[HSE06 hybrid DFT] PdPt2F9 (C2), (11-2) surface, ending in PtF over F, from the bulk band edges: ionization potential (IP) = 8.8 eV
[HSE06 hybrid DFT] Bi₂CaO₄ (C2/c, no. 15), (101̄) surface plane, O termination above O and Ca₂Bi₂, from the bulk band edges: ionization potential (IP) = 5.6 eV
[r2SCAN meta-GGA] AlGa₂Ag₃Se₆ (I4̄, no. 82), (110) surface plane, 3 Se termination above Ag₃Ga₃, from the bulk band edges: ionization potential (IP) = 5.8 eV
[r2SCAN meta-GGA] MnOF₂ (P2₁/c, no. 14), (100) surface plane, F termination above Mn, from the bulk band edges: ionization potential (IP) = 5.8 eV
[r2SCAN meta-GGA] In₂BP₃O₁₂ (P6₃/m, no. 176), (101̄1) surface plane, a half-occupied layer of O termination above P, from the bulk band edges: ionization potential (IP) = 8.3 eV
[HSE06 hybrid DFT] HgMgS₂ (Cm, no. 8), (313̄) surface plane, HgMgS2 termination above HgMgS2, from the bulk band edges: ionization potential (IP) = 6.5 eV
[r2SCAN+rVV10] SnBeSb₂ (I4̄2d, no. 122), (101) surface plane, a half-occupied layer of Sb termination above Be, from the bulk band edges: ionization potential (IP) = 4.4 eV
[HSE06 hybrid DFT] Li2ZrF6 (P-31m), (10-11) surface, ending in F over F, from the bulk band edges: ionization potential (IP) = 11.8 eV
[r2SCAN+rVV10] Bi₂LaBaS₆ (P2₁/c, no. 14), (010) surface plane, 2 S termination above LaBi, from the bulk band edges: ionization potential (IP) = 5.0 eV
[r2SCAN meta-GGA] hexagonal perovskite Ru₂MgBa₃O₉, (101̄0) surface plane, Ba₂O₂ (out of Ba₂Ru₂O₂) termination above 2 O, 2 Ru (out of Ba₂Ru₂O₂) and 4 O, from the bulk band edges: ionization potential (IP) = 3.4 eV
[HSE06 hybrid DFT] Bi3InMo2O12 (C2/c), (100) surface, ending in O over O and Mo, from the bulk band edges: ionization potential (IP) = 7.6 eV
[r2SCAN+U] KMo2O2(PO4)(P2O7) (C2/c), (11-1) surface, ending in half a plane of K over O, from the bulk band edges: ionization potential (IP) = 5.7 eV
[HSE06 hybrid DFT] Nb₂MnBa₃O₉ (P3̄m1, no. 164), (011̄2) surface plane, a half-occupied layer of O termination above BaNbO, from the bulk band edges: ionization potential (IP) = 5.0 eV
[r2SCAN+rVV10] Zn₂TeSe (P3m1, no. 156), (112̄0) surface plane, Zn₂TeSe termination above Zn₂TeSe, from the bulk band edges: ionization potential (IP) = 5.2 eV
[r2SCAN meta-GGA] AlCuGeSe₄ (I4̄, no. 82), (001) surface plane, a half-occupied layer of Al termination above 2 Se, from the bulk band edges: ionization potential (IP) = 5.7 eV
[r2SCAN meta-GGA] VSnAgO₅ (C2/c, no. 15), (100) surface plane, O termination above O and AgSnVO, from the bulk band edges: ionization potential (IP) = 6.5 eV
[HSE06 hybrid DFT] Ga₃Ba₃N₅ (C2/c, no. 15), (100) surface plane, Ba termination above Ba and 2 N, from the bulk band edges: ionization potential (IP) = 2.5 eV
[HSE06 hybrid DFT] ReCsO₄ (Pnma, no. 62), (011) surface plane, Cs termination above O, from the bulk band edges: ionization potential (IP) = 7.7 eV
[r2SCAN meta-GGA] Ga₂S₃ (Imm2, no. 44), (100) surface plane, Ga₂S₃ termination above Ga₂S₃, from the bulk band edges: ionization potential (IP) = 6.1 eV
[HSE06 hybrid DFT] PbS₃ (P2₁/m, no. 11), (001) surface plane, S termination above S and S, from the bulk band edges: ionization potential (IP) = 5.1 eV
[HSE06 hybrid DFT] SeS2 (P1), (100) surface, ending in S over 2 Se, from the bulk band edges: ionization potential (IP) = 6.1 eV
[HSE06 hybrid DFT] Gd3BiO7 (P-1), (102) surface, ending in 3 O over 3 O and O, from the bulk band edges: ionization potential (IP) = 7.2 eV
[r2SCAN meta-GGA] La₅Si₃N₉ (Cmce, no. 64), (001) surface plane, a half-occupied layer of La₂N₄ termination above Si, from the bulk band edges: ionization potential (IP) = 4.1 eV
[r2SCAN meta-GGA] BaS₂O₇ (P1̄, no. 2), (101) surface plane, O termination above O, from the bulk band edges: ionization potential (IP) = 8.1 eV
[r2SCAN meta-GGA] BaIrSbO6 (P312), (0001) surface, ending in half a plane of Ba over 3 O, from the bulk band edges: ionization potential (IP) = 2.9 eV
[r2SCAN meta-GGA] Cr₂CaBaO₈ (P3̄m1, no. 164), (101̄0) surface plane, O (out of CrO₂) termination above CrO (out of CrO₂) and 2 O, from the bulk band edges: ionization potential (IP) = 8.7 eV
[HSE06 hybrid DFT] LuNiO3 (P21/c), (010) surface, ending in 2 O over Lu, from the bulk band edges: ionization potential (IP) = 6.3 eV
[r2SCAN meta-GGA] Zn₂SrBaO₂Se₂ (P3m1, no. 156), (101̄0) surface plane, a half-occupied layer of Zn₂O₂ termination above BaSe, from the bulk band edges: ionization potential (IP) = 4.9 eV
[r2SCAN+rVV10] Ga₂BaAs₂ (P2₁/c, no. 14), (121) surface plane, Ga termination above Ga and BaGaAs, from the bulk band edges: ionization potential (IP) = 4.0 eV
[r2SCAN meta-GGA] SrGeO3 (Pm-3m), (100) surface, ending in SrO over GeO2, from the bulk band edges: ionization potential (IP) = 3.5 eV
[r2SCAN+rVV10] Ca₅Sb₂As₂ (Cmce, no. 64), (001) surface plane, 2 Ca termination above Sb, from the bulk band edges: ionization potential (IP) = 3.0 eV
[HSE06 hybrid DFT] NiSb₂O₆ (P4₂/mnm, no. 136), (110) surface plane, 3 O termination above Ni₂Sb₄O₆, from the bulk band edges: ionization potential (IP) = 9.1 eV